Computed values

When an In atom (neighbours O at 2.05, 2.09, 2.10 and 2.11 Å; nearest metal Ga at 2.96 Å; 2.01 Å from the defect) at an O vacancy (charge +1; the missing O was bonded to 3 In; nearest metals In at 1.8 Å, In at 2.0 Å, In at 2.2 Å, Zn at 3.2 Å and Zn at 3.4 Å) in InGaZnO₄ (amorphous, low density, 4.75 g/cm³) is calculated with DFT-r2SCAN (remark: not checked against measurements; a learned potential made the glass; this method's Ga and In couplings were 30 to 70% too small in two measured radicals; the isotropic part lacks core polarization; this form is never the stable one in HSE06), the ¹¹⁵In isotropic hyperfine coupling constant is 501 MHz, the smallest-magnitude eigenvalue of the In-115 hyperfine matrix is 465 MHz, the principal value of A(¹¹⁵In) with the second-largest magnitude is 467 MHz and the principal value of A(¹¹⁵In) with the largest magnitude is 571 MHz.
We ran DFT-r2SCAN on an In atom (neighbours O at 2.05, 2.07, 2.12, 2.28 and 2.29 Å; nearest metal Zn at 3.07 Å; 4.7 Å from the defect) at an O vacancy (charge +1; the missing O was bonded to 4 Zn; nearest metals Zn at 1.7 Å, Zn at 2.0 Å, Zn at 2.4 Å, Zn at 2.5 Å and Zn at 3.4 Å) in amorphous indium zinc oxide with an atomic In:Zn ratio of 1:3 (remark: not checked against measurements; a learned potential made the glass; this method's Ga and In couplings were 30 to 70% too small in two measured radicals; the isotropic part lacks core polarization; this form is never the stable one in HSE06) and found that its ¹¹⁵In isotropic hyperfine coupling constant is 142 MHz, its smallest-magnitude eigenvalue of the In-115 hyperfine matrix is 138 MHz, its principal value of A(¹¹⁵In) with the second-largest magnitude is 139 MHz and its principal value of A(¹¹⁵In) with the largest magnitude is 151 MHz.
When an In atom (neighbours O at 2.06, 2.15, 2.15 and 2.35 Å; H at 1.86 Å; nearest metal Ga at 2.92 Å; 1.86 Å from the defect) at an O vacancy holding one H (charge 0; as H on metal; the missing O was bonded to 2 In and 1 Ga; nearest metals Zn at 1.7 Å, Ga at 1.9 Å, In at 2.4 Å, In at 2.5 Å and In at 3.8 Å) in amorphous In-Ga-Zn-O (In:Ga:Zn = 1:2:1) is calculated with HSE06 on r2SCAN geometries (remark: not checked against measurements; a learned potential made the glass; it may ionize in a larger cell; this method's Ga and In couplings were 30 to 70% too small in two measured radicals; the isotropic part lacks core polarization; this form is never the stable one in HSE06), the ¹¹⁵In isotropic hyperfine coupling constant is 1991 MHz, the smallest-magnitude eigenvalue of the In-115 hyperfine matrix is 1937 MHz, the principal value of A(¹¹⁵In) with the second-largest magnitude is 1938 MHz and the principal value of A(¹¹⁵In) with the largest magnitude is 2096 MHz.
When an In atom (neighbours O at 2.08, 2.10, 2.13 and 2.33 Å; nearest metal Ga at 3.05 Å; 1.89 Å from the defect) with the most spin in its sphere at an O vacancy (charge +1; the missing O was bonded to 1 In and 2 Ga; nearest metals Ga at 1.7 Å, In at 1.9 Å, Ga at 2.6 Å, Ga at 3.3 Å and In at 3.4 Å) in amorphous indium gallium oxide with an atomic In:Ga ratio of 1:1 is calculated with LAK on r2SCAN geometries (remark: not checked against measurements; a learned potential made the glass; the isotropic part lacks core polarization; this form is never the stable one in HSE06), the ¹¹⁵In isotropic hyperfine coupling constant is 1979 MHz, the smallest-magnitude eigenvalue of the In-115 hyperfine matrix is 1886 MHz, the principal value of A(¹¹⁵In) with the second-largest magnitude is 1889 MHz and the principal value of A(¹¹⁵In) with the largest magnitude is 2163 MHz.
We ran HSE06 on r2SCAN geometries on an In atom (neighbours O at 2.06, 2.09, 2.10, 2.14 and 2.22 Å; nearest metal Ga at 3.13 Å; 2.52 Å from the defect) at interstitial H (charge 0; as H on metal; nearest metals Ga at 2.1 Å, Ga at 2.5 Å, In at 2.5 Å, Ga at 2.6 Å and Ga at 3.1 Å) in amorphous indium gallium oxide with an atomic In:Ga ratio of 1:2 (remark: a learned potential made the glass; this method's Ga and In couplings were 30 to 70% too small in two measured radicals; the isotropic part lacks core polarization; this form is never the stable one in HSE06) and found that its ¹¹⁵In isotropic hyperfine coupling constant is -96.0 MHz, its smallest-magnitude eigenvalue of the In-115 hyperfine matrix is -94.0 MHz, its principal value of A(¹¹⁵In) with the second-largest magnitude is -96.0 MHz and its principal value of A(¹¹⁵In) with the largest magnitude is -97.0 MHz.
We ran DFT-r2SCAN on an In atom (neighbours O at 2.12, 2.20, 2.22, 2.25, 2.28 and 2.33 Å; nearest metal Zn at 3.15 Å; 4.9 Å from the defect) at an O vacancy (charge +1; the missing O was bonded to 2 In and 2 Ga; nearest metals In at 2.0 Å, In at 2.4 Å, Ga at 2.4 Å, Ga at 2.7 Å and Zn at 3.1 Å) in amorphous In-Ga-Zn-O (In:Ga:Zn = 2:3:1) (remark: not checked against measurements; a learned potential made the glass; it may ionize in a larger cell; this method's Ga and In couplings were 30 to 70% too small in two measured radicals; the isotropic part lacks core polarization; this form is never the stable one in HSE06) and found that its ¹¹⁵In isotropic hyperfine coupling constant is 150 MHz, its smallest-magnitude eigenvalue of the In-115 hyperfine matrix is 149 MHz, its principal value of A(¹¹⁵In) with the second-largest magnitude is 149 MHz and its principal value of A(¹¹⁵In) with the largest magnitude is 153 MHz.
We ran DFT-r2SCAN on an In atom (neighbours O at 2.05, 2.05, 2.14, 2.19 and 2.35 Å; nearest metal Zn at 2.84 Å; 4.97 Å from the defect) at an O vacancy holding one H (charge 0; as H on metal; the missing O was bonded to 1 In and 3 Zn; nearest metals In at 1.9 Å, Zn at 1.9 Å, In at 2.4 Å, In at 2.6 Å and Zn at 3.2 Å) in amorphous indium zinc oxide with an atomic In:Zn ratio of 1:2 (remark: not checked against measurements; a learned potential made the glass; it may ionize in a larger cell; this method's Ga and In couplings were 30 to 70% too small in two measured radicals; the isotropic part lacks core polarization; this form is never the stable one in HSE06) and found that its ¹¹⁵In isotropic hyperfine coupling constant is 38.7 MHz, its smallest-magnitude eigenvalue of the In-115 hyperfine matrix is 37.0 MHz, its principal value of A(¹¹⁵In) with the second-largest magnitude is 37.3 MHz and its principal value of A(¹¹⁵In) with the largest magnitude is 41.7 MHz.
When an In atom (neighbours O at 2.06, 2.16, 2.20, 2.22 and 2.34 Å; nearest metal Ga at 2.97 Å; 2.31 Å from the defect) at an O vacancy (charge +1; the missing O was bonded to 2 In and 2 Zn; nearest metals In at 1.9 Å, Zn at 2.2 Å, In at 2.3 Å, Zn at 2.6 Å and In at 3.4 Å) in amorphous In-Ga-Zn-O (In:Ga:Zn = 4:2:3) is calculated with HSE06 on r2SCAN geometries (remark: not checked against measurements; a learned potential made the glass; this method's Ga and In couplings were 30 to 70% too small in two measured radicals; the isotropic part lacks core polarization; this form is never the stable one in HSE06), the ¹¹⁵In isotropic hyperfine coupling constant is 1200 MHz, the smallest-magnitude eigenvalue of the In-115 hyperfine matrix is 1152 MHz, the principal value of A(¹¹⁵In) with the second-largest magnitude is 1153 MHz and the principal value of A(¹¹⁵In) with the largest magnitude is 1296 MHz.
We ran HSE06 on r2SCAN geometries on an In atom (neighbours O at 2.08, 2.09, 2.11, 2.12 and 2.25 Å; nearest metal Ga at 3.12 Å; 4.31 Å from the defect) at an O vacancy (charge +1; the missing O was bonded to 1 In, 2 Ga and 1 Zn; nearest metals In at 1.8 Å, Ga at 2.1 Å, Zn at 2.1 Å, Ga at 2.2 Å and In at 3.8 Å) in amorphous In-Ga-Zn-O (In:Ga:Zn = 3:1:2) (remark: not checked against measurements; a learned potential made the glass; it may ionize in a larger cell; this method's Ga and In couplings were 30 to 70% too small in two measured radicals; the isotropic part lacks core polarization; this form is never the stable one in HSE06) and found that its ¹¹⁵In isotropic hyperfine coupling constant is 98.0 MHz, its smallest-magnitude eigenvalue of the In-115 hyperfine matrix is 96.0 MHz, its principal value of A(¹¹⁵In) with the second-largest magnitude is 96.0 MHz and its principal value of A(¹¹⁵In) with the largest magnitude is 102 MHz.
We ran HSE06 on r2SCAN geometries on an In atom (neighbours O at 2.09, 2.12, 2.16, 2.19 and 2.29 Å; nearest metal Ga at 3.05 Å; 5.21 Å from the defect) at an O vacancy holding one H (charge 0; as H on metal; the missing O was bonded to 3 Ga; nearest metals Ga at 1.8 Å, Ga at 2.0 Å, Ga at 2.7 Å, Ga at 3.1 Å and Ga at 3.4 Å) in amorphous indium gallium oxide with an atomic In:Ga ratio of 1:5 (remark: not checked against measurements; a learned potential made the glass; this method's Ga and In couplings were 30 to 70% too small in two measured radicals; the isotropic part lacks core polarization; this form is never the stable one in HSE06) and found that its ¹¹⁵In isotropic hyperfine coupling constant is 63.9 MHz, its smallest-magnitude eigenvalue of the In-115 hyperfine matrix is 62.8 MHz, its principal value of A(¹¹⁵In) with the second-largest magnitude is 63.4 MHz and its principal value of A(¹¹⁵In) with the largest magnitude is 65.5 MHz.
When an In atom (neighbours O at 2.13, 2.13, 2.17, 2.23, 2.30 and 2.51 Å; nearest metal In at 3.16 Å; 5.2 Å from the defect) at an O vacancy (charge +1; the missing O was bonded to 4 In; nearest metals In at 2.0 Å, In at 2.4 Å, In at 2.6 Å, In at 2.6 Å and Zn at 3.3 Å) in amorphous In-Ga-Zn oxide (In:Ga:Zn = 5:1:3) is calculated with HSE06 on r2SCAN geometries (remark: not checked against measurements; a learned potential made the glass; it may ionize in a larger cell; this method's Ga and In couplings were 30 to 70% too small in two measured radicals; the isotropic part lacks core polarization), the ¹¹⁵In isotropic hyperfine coupling constant is 104 MHz, the smallest-magnitude eigenvalue of the In-115 hyperfine matrix is 103 MHz, the principal value of A(¹¹⁵In) with the second-largest magnitude is 103 MHz and the principal value of A(¹¹⁵In) with the largest magnitude is 108 MHz.
We ran DFT-r2SCAN on an In atom (neighbours O at 2.11, 2.11, 2.12, 2.20 and 2.24 Å; nearest metal Zn at 3.10 Å; 8.13 Å from the defect) at an O vacancy (charge +1; the missing O was bonded to 1 In and 2 Zn; nearest metals In at 2.0 Å, Zn at 2.5 Å, Zn at 2.9 Å, Zn at 2.9 Å and Zn at 3.0 Å) in amorphous In-Ga-Zn-O (In:Ga:Zn = 1:3:6) (remark: not checked against measurements; a learned potential made the glass; it may ionize in a larger cell; this method's Ga and In couplings were 30 to 70% too small in two measured radicals; the isotropic part lacks core polarization; this form is never the stable one in HSE06) and found that its ¹¹⁵In isotropic hyperfine coupling constant is 45.9 MHz, its smallest-magnitude eigenvalue of the In-115 hyperfine matrix is 45.5 MHz, its principal value of A(¹¹⁵In) with the second-largest magnitude is 45.7 MHz and its principal value of A(¹¹⁵In) with the largest magnitude is 46.5 MHz.
When an In atom (neighbours O at 2.11, 2.17, 2.19, 2.19, 2.22 and 2.23 Å; nearest metal Ga at 3.02 Å; 3.42 Å from the defect) at interstitial H (charge 0; as H on metal; nearest metals Ga at 1.9 Å, Zn at 2.6 Å, Ga at 2.7 Å, Ga at 2.8 Å and In at 2.9 Å) in amorphous In-Ga-Zn-O (In:Ga:Zn = 2:1:1) is calculated with HSE06 on r2SCAN geometries (remark: a learned potential made the glass; this method's Ga and In couplings were 30 to 70% too small in two measured radicals; the isotropic part lacks core polarization; this form is never the stable one in HSE06), the ¹¹⁵In isotropic hyperfine coupling constant is -33.4 MHz, the smallest-magnitude eigenvalue of the In-115 hyperfine matrix is -32.6 MHz, the principal value of A(¹¹⁵In) with the second-largest magnitude is -33.2 MHz and the principal value of A(¹¹⁵In) with the largest magnitude is -34.4 MHz.
When an In atom (neighbours O at 2.10, 2.11, 2.11, 2.14 and 2.28 Å; nearest metal Zn at 3.11 Å; 4.27 Å from the defect) at interstitial H (charge 0; as H on metal; nearest metals Zn at 1.7 Å, In at 2.0 Å, Zn at 3.1 Å, In at 3.2 Å and Ga at 3.3 Å) in amorphous In-Ga-Zn oxide (In:Ga:Zn = 2:1:2) is calculated with DFT-r2SCAN (remark: a learned potential made the glass; the structure isn't a minimum in HSE06; this method's Ga and In couplings were 30 to 70% too small in two measured radicals; the isotropic part lacks core polarization; this form is never the stable one in HSE06), the ¹¹⁵In isotropic hyperfine coupling constant is -97.0 MHz, the smallest-magnitude eigenvalue of the In-115 hyperfine matrix is -94.0 MHz, the principal value of A(¹¹⁵In) with the second-largest magnitude is -98.0 MHz and the principal value of A(¹¹⁵In) with the largest magnitude is -98.0 MHz.
We ran HSE06 on r2SCAN geometries on an In atom (neighbours O at 2.08, 2.12, 2.14 and 2.15 Å; H at 1.86 Å; nearest metal Zn at 3.13 Å; 1.86 Å from the defect) at an O vacancy holding two H (charge +1; as two H on metals; the missing O was bonded to 2 In and 2 Zn; nearest metals Zn at 2.1 Å, In at 2.3 Å, In at 2.5 Å, In at 3.0 Å and Zn at 3.3 Å) in amorphous indium zinc oxide with an atomic In:Zn ratio of 2:1 (remark: a learned potential made the glass; the structure isn't a minimum in HSE06; this method's Ga and In couplings were 30 to 70% too small in two measured radicals; the isotropic part lacks core polarization; this form is never the stable one in HSE06) and found that its ¹¹⁵In isotropic hyperfine coupling constant is -194 MHz, its smallest-magnitude eigenvalue of the In-115 hyperfine matrix is -174 MHz, its principal value of A(¹¹⁵In) with the second-largest magnitude is -201 MHz and its principal value of A(¹¹⁵In) with the largest magnitude is -208 MHz.
We ran HSE06 on r2SCAN geometries on an In atom (neighbours O at 2.10, 2.12, 2.13, 2.19 and 2.21 Å; nearest metal Zn at 2.97 Å; 4.06 Å from the defect) at an O vacancy (charge +1; the missing O was bonded to 1 In, 1 Ga and 2 Zn; nearest metals Ga at 1.9 Å, In at 2.0 Å, Zn at 2.0 Å, Zn at 2.8 Å and Zn at 2.9 Å) in amorphous In-Ga-Zn-O (In:Ga:Zn = 5:1:6) (remark: not checked against measurements; a learned potential made the glass; it may ionize in a larger cell; this method's Ga and In couplings were 30 to 70% too small in two measured radicals; the isotropic part lacks core polarization; this form is never the stable one in HSE06) and found that its ¹¹⁵In isotropic hyperfine coupling constant is 90.0 MHz, its smallest-magnitude eigenvalue of the In-115 hyperfine matrix is 88.0 MHz, its principal value of A(¹¹⁵In) with the second-largest magnitude is 88.0 MHz and its principal value of A(¹¹⁵In) with the largest magnitude is 93.0 MHz.
When an In atom (neighbours O at 2.10, 2.14, 2.15, 2.20, 2.20 and 2.62 Å; nearest metal Zn at 3.20 Å; 4.19 Å from the defect) at interstitial H (charge 0; as H on metal; nearest metals In at 2.3 Å, Ga at 2.3 Å, In at 2.4 Å, Ga at 2.4 Å and Ga at 2.9 Å) in amorphous In-Ga-Zn-O (In:Ga:Zn = 2:2:1) is calculated with HSE06 on r2SCAN geometries (remark: a learned potential made the glass; this method's Ga and In couplings were 30 to 70% too small in two measured radicals; the isotropic part lacks core polarization; this form is never the stable one in HSE06), the ¹¹⁵In isotropic hyperfine coupling constant is 59.9 MHz, the smallest-magnitude eigenvalue of the In-115 hyperfine matrix is 54.0 MHz, the principal value of A(¹¹⁵In) with the second-largest magnitude is 54.6 MHz and the principal value of A(¹¹⁵In) with the largest magnitude is 71.1 MHz.
When an In atom (neighbours O at 2.08, 2.09, 2.10, 2.18 and 2.31 Å; nearest metal Ga at 3.04 Å; 2.56 Å from the defect) at an O vacancy (charge +1; the missing O was bonded to 1 In, 1 Ga and 1 Zn; nearest metals Zn at 1.7 Å, Ga at 1.9 Å, In at 2.6 Å, Ga at 3.0 Å and Ga at 3.0 Å) in amorphous In-Ga-Zn-O (In:Ga:Zn = 1:3:2) is calculated with HSE06 on r2SCAN geometries (remark: not checked against measurements; a learned potential made the glass; this method's Ga and In couplings were 30 to 70% too small in two measured radicals; the isotropic part lacks core polarization; this form is never the stable one in HSE06), the ¹¹⁵In isotropic hyperfine coupling constant is 54.1 MHz, the smallest-magnitude eigenvalue of the In-115 hyperfine matrix is 52.5 MHz, the principal value of A(¹¹⁵In) with the second-largest magnitude is 53.0 MHz and the principal value of A(¹¹⁵In) with the largest magnitude is 56.9 MHz.
When an In atom (neighbours O at 2.11, 2.20, 2.20, 2.23, 2.24 and 2.33 Å; nearest metal Ga at 3.26 Å; 4.68 Å from the defect) at an O vacancy (charge +1; the missing O was bonded to 1 In, 2 Ga and 1 Zn; nearest metals In at 2.1 Å, Ga at 2.4 Å, Zn at 2.6 Å, Ga at 2.8 Å and Zn at 3.2 Å) in amorphous In-Ga-Zn-O (In:Ga:Zn = 1:4:1) is calculated with HSE06 on r2SCAN geometries (remark: not checked against measurements; a learned potential made the glass; this method's Ga and In couplings were 30 to 70% too small in two measured radicals; the isotropic part lacks core polarization; this form is never the stable one in HSE06), the ¹¹⁵In isotropic hyperfine coupling constant is 87.0 MHz, the smallest-magnitude eigenvalue of the In-115 hyperfine matrix is 87.0 MHz, the principal value of A(¹¹⁵In) with the second-largest magnitude is 87.0 MHz and the principal value of A(¹¹⁵In) with the largest magnitude is 88.0 MHz.
We ran DFT-r2SCAN on an In atom (neighbours O at 2.08, 2.10, 2.16, 2.32 and 2.33 Å; nearest metal In at 3.21 Å; 2.06 Å from the defect) at an O vacancy (charge +1; the missing O was bonded to 3 In; nearest metals In at 1.9 Å, In at 2.1 Å, In at 2.3 Å, In at 3.4 Å and In at 3.4 Å) in amorphous indium gallium oxide with an atomic In:Ga ratio of 2:1 (remark: not checked against measurements; a learned potential made the glass; this method's Ga and In couplings were 30 to 70% too small in two measured radicals; the isotropic part lacks core polarization; this form is never the stable one in HSE06) and found that its ¹¹⁵In isotropic hyperfine coupling constant is 634 MHz, its smallest-magnitude eigenvalue of the In-115 hyperfine matrix is 603 MHz, its principal value of A(¹¹⁵In) with the second-largest magnitude is 608 MHz and its principal value of A(¹¹⁵In) with the largest magnitude is 692 MHz.
We ran LAK on r2SCAN geometries on an In atom (neighbours O at 2.12, 2.13, 2.13, 2.15 and 2.18 Å; nearest metal Zn at 2.98 Å; 4.74 Å from the defect) at an O vacancy (charge +1; the missing O was bonded to 1 In and 2 Zn; nearest metals In at 1.7 Å, Zn at 2.1 Å, Zn at 2.7 Å, In at 3.6 Å and In at 3.6 Å) in amorphous indium zinc oxide with an atomic In:Zn ratio of 5:1 (remark: not checked against measurements; a learned potential made the glass; the isotropic part lacks core polarization; this form is never the stable one in HSE06) and found that its ¹¹⁵In isotropic hyperfine coupling constant is 62.4 MHz, its smallest-magnitude eigenvalue of the In-115 hyperfine matrix is 59.4 MHz, its principal value of A(¹¹⁵In) with the second-largest magnitude is 59.6 MHz and its principal value of A(¹¹⁵In) with the largest magnitude is 68.2 MHz.
We ran HSE06 on r2SCAN geometries on an In atom (neighbours O at 2.14, 2.16, 2.19, 2.22, 2.26 and 2.27 Å; nearest metal In at 3.04 Å; 3.77 Å from the defect) at an O vacancy holding one H (charge 0; as H on metal; the missing O was bonded to 3 In; nearest metals In at 2.0 Å, In at 2.1 Å, In at 2.1 Å, Ga at 3.5 Å and In at 3.8 Å) in amorphous In-Ga-Zn-O (In:Ga:Zn = 3:1:1) (remark: not checked against measurements; a learned potential made the glass; it may ionize in a larger cell; this method's Ga and In couplings were 30 to 70% too small in two measured radicals; the isotropic part lacks core polarization; this form is never the stable one in HSE06) and found that its ¹¹⁵In isotropic hyperfine coupling constant is 93.0 MHz, its smallest-magnitude eigenvalue of the In-115 hyperfine matrix is 91.0 MHz, its principal value of A(¹¹⁵In) with the second-largest magnitude is 92.0 MHz and its principal value of A(¹¹⁵In) with the largest magnitude is 97.0 MHz.
We ran HSE06 on r2SCAN geometries on an In atom (neighbours O at 2.08, 2.13, 2.21, 2.21 and 2.27 Å; nearest metal Zn at 3.30 Å; 5.21 Å from the defect) at an O vacancy holding two H (charge +1; as H2; the missing O was bonded to 2 In, 1 Ga and 1 Zn; nearest metals Ga at 2.0 Å, Zn at 2.6 Å, In at 2.8 Å, In at 3.1 Å and In at 3.6 Å) in amorphous In-Ga-Zn oxide (In:Ga:Zn = 3:2:1) (remark: not checked against measurements; a learned potential made the glass; it may ionize in a larger cell; this method's Ga and In couplings were 30 to 70% too small in two measured radicals; the isotropic part lacks core polarization; this form is never the stable one in HSE06) and found that its ¹¹⁵In isotropic hyperfine coupling constant is 402 MHz, its smallest-magnitude eigenvalue of the In-115 hyperfine matrix is 395 MHz, its principal value of A(¹¹⁵In) with the second-largest magnitude is 395 MHz and its principal value of A(¹¹⁵In) with the largest magnitude is 414 MHz.
We ran LAK on r2SCAN geometries on an In atom (neighbours O at 2.04, 2.14, 2.15 and 2.16 Å; nearest metal In at 3.21 Å; 2.18 Å from the defect) at an O vacancy (charge +1; the missing O was bonded to 4 In; nearest metals In at 2.0 Å, In at 2.2 Å, In at 2.3 Å, In at 2.7 Å and In at 3.4 Å) in In₂O₃ in the amorphous phase (remark: not checked against measurements; a learned potential made the glass; it may ionize in a larger cell; the isotropic part lacks core polarization; this form is never the stable one in HSE06) and found that its ¹¹⁵In isotropic hyperfine coupling constant is 828 MHz, its smallest-magnitude eigenvalue of the In-115 hyperfine matrix is 789 MHz, its principal value of A(¹¹⁵In) with the second-largest magnitude is 794 MHz and its principal value of A(¹¹⁵In) with the largest magnitude is 902 MHz.
When an In atom (neighbours O at 2.16, 2.17, 2.20, 2.20, 2.21 and 2.35 Å; nearest metal Ga at 3.01 Å; 4.17 Å from the defect) at an O vacancy (charge +1; the missing O was bonded to 1 In and 3 Zn; nearest metals Zn at 1.7 Å, Zn at 1.9 Å, In at 2.1 Å, Zn at 2.5 Å and Ga at 3.6 Å) in amorphous In-Ga-Zn-O (In:Ga:Zn = 1:1:4) is calculated with HSE06 on r2SCAN geometries (remark: not checked against measurements; a learned potential made the glass; it may ionize in a larger cell; this method's Ga and In couplings were 30 to 70% too small in two measured radicals; the isotropic part lacks core polarization; this form is never the stable one in HSE06), the ¹¹⁵In isotropic hyperfine coupling constant is 23.5 MHz, the smallest-magnitude eigenvalue of the In-115 hyperfine matrix is 23.0 MHz, the principal value of A(¹¹⁵In) with the second-largest magnitude is 23.2 MHz and the principal value of A(¹¹⁵In) with the largest magnitude is 24.2 MHz.